First-principles data

Q: What does rev-vdW-DF2 give for the reaction Ti(N(CH3)2)3(NH2)(Cp)* → Ti(N(CH3)2)3(Cp)* + NH2* on N/Ti-terminated TiN(100) (remark: this method missed its lab check)?
A: The activation barrier from the adsorbed reactant is 0.74 eV.

Q: What does r2SCAN+rVV10//rev-vdW-DF2 give for the surface reaction MoO(OH)I₂_ads → MoO₂I₂_ads + H_ads on single-crystal Mo(110) (remark: the same calculation in rev-vdW-DF2 missed its lab check)?
A: The activation barrier from the adsorbed reactant is 0.60 eV.

Q: What does rev-vdW-DF2 give for the reaction Ru(CH2CHCH2)* → Ru* + CH2CHCH2* on Ru(0001) (remark: this method missed its lab check)?
A: The activation barrier from the adsorbed reactant is 0.41 eV.

Task: estimate the optB88-vdW//rev-vdW-DF2 result for the reaction CCHCHO* → CHCHC* + O* on Ir(111) (remark: the same calculation in rev-vdW-DF2 missed its lab check).
Answer: activation barrier from the adsorbed reactant 1.54 eV

Task: estimate the rev-vdW-DF2 result for the surface reaction PF₃_ads → PF₂_ads + F_ads on single-crystal Rh(211) (remark: this method missed its lab check).
Answer: activation barrier from the adsorbed reactant 0.64 eV and energy of the transition state relative to the gas-phase reactant -1.21 eV

Q: What does rev-vdW-DF2 give for the reaction Mo((CH3)3CN)* → Mo* + (CH3)3CN* on Si-terminated hexagonal MoSi2(10-11) (remark: this method missed its lab check; the saddle has no imaginary mode on a rigid slab; the barrier may be too low, as DFT didn't follow the whole path)?
A: The activation barrier from the adsorbed reactant is 1.15 eV.

Task: estimate the r2SCAN+rVV10//rev-vdW-DF2 result for the breakup of surface-bound TaNF into surface-bound TaF and N fragments on (10-11)-oriented, N-terminated epsilon-phase TaN (remark: the same calculation in rev-vdW-DF2 missed its lab check; the saddle has no imaginary mode on a rigid slab).
Answer: activation barrier from the adsorbed reactant 1.48 eV

Task: estimate the optB88-vdW//rev-vdW-DF2 result for the reaction SiF2N(CH3)2* → N(CH3)2* + SiF2* on Si-terminated C49-TiSi2(021) (axes a < c < b) (remark: the same calculation in rev-vdW-DF2 missed its lab check).
Answer: activation barrier from the adsorbed reactant 0.75 eV

Task: estimate the optB88-vdW//rev-vdW-DF2 result for SiF₄* → SiF₃* + F* on Ni/Si-terminated NiSi(111) (remark: the same calculation in rev-vdW-DF2 missed its lab check).
Answer: activation barrier from the adsorbed reactant 0.71 eV and energy of the transition state relative to the gas-phase reactant 0.41 eV

Q: What does RPBE//rev-vdW-DF2 give for the dissociation of adsorbed CH₃N into adsorbed CH₃ and N on Hf/N-terminated HfN(100) (remark: the program warned about an electronic state)?
A: The activation barrier from the adsorbed reactant is 2.46 eV.

Task: estimate the r2SCAN+rVV10//rev-vdW-DF2 result for the surface reaction CHNH_ads → HCN_ads + H_ads on single-crystal Co(0001) (remark: the same calculation in rev-vdW-DF2 missed its lab check).
Answer: activation barrier from the adsorbed reactant 1.29 eV

Q: What does r2SCAN+rVV10//rev-vdW-DF2 give for the reaction SiH2Br2* → SiH2Br* + Br* on Si-terminated tetragonal WSi2(112) (remark: the same calculation in rev-vdW-DF2 missed its lab check)?
A: The activation barrier from the adsorbed reactant is 0.20 eV and the energy of the transition state relative to the gas-phase reactant is -0.28 eV.

Q: What does optB88-vdW//rev-vdW-DF2 give for the surface reaction CH₃CH₂C_ads → CH₃CHC_ads + H_ads on single-crystal Ni(111) (remark: the same calculation in rev-vdW-DF2 missed its lab check)?
A: The activation barrier from the adsorbed reactant is 0.90 eV.

Q: What does rev-vdW-DF2 give for SiH₂F* → SiH₂* + F* on Co/Si-terminated CoSi(100) (remark: this method missed its lab check)?
A: The activation barrier from the adsorbed reactant is 0.50 eV.

Task: estimate the RPBE//rev-vdW-DF2 result for the reaction C2H5* → CH3CH* + H* on Si-terminated TaSi2(10-12).
Answer: activation barrier from the adsorbed reactant 0.81 eV

Q: What does rev-vdW-DF2 give for the reaction Al(dmap)(CH3)* → Al(dmap)* + CH3* on Cu(111) (dmap: 1-dimethylamino-2-propoxide) (remark: this method missed its lab check)?
A: The activation barrier from the adsorbed reactant is 0.72 eV.